Computed values

[TASK] C8H32B6CrO2 (space group P21/c, #14), under 6 GPa (remark: not the ground state; doubtful: the run may have ended in a false, metastable or unconverged electronic or spin state): electron effective mass = 5.75 m_0
[DFT (r2SCAN)] IrCo2NiGa4 (space group R-3m, #166): calculated band gap = 0.0 eV
[hybrid DFT (HSE06)] MgCdPbHgSe4 (space group I-4): mean atomic volume = 31 Å3/atom
[MACE-MPA-0+D3(BJ) (machine-learned potential)] In2SnS (space group I-42d, #122), +1.5% equibiaxial strain in (001): mean atomic volume = 31 Å3/atom